Crystal & Symmetry & Case & Theory & Result \\
\hline
La$_{2}$Mg$_{4}$NiRu & No. 38 & Ru-99 Moessbauer spectrometry & r²SCAN & isomer shift against Ru metal (Ru) -0.07 mm/s; quadrupole coupling (Ru) -1.03 mm/s; field gradient Vzz (Ru) -13.4 ×10²¹ V/m²; field gradient's asymmetry (Ru) 0.18 \\
Cu$_{2}$F$_{4}$Li & No. 11 & - & r2SCAN shifted to the HSE06 gap & refractive index at 589 nm (at 34° from c) 0.06; refractive index at 589 nm (along b) 1.33; refractive index at 589 nm (at 39° from a) 1.61 \\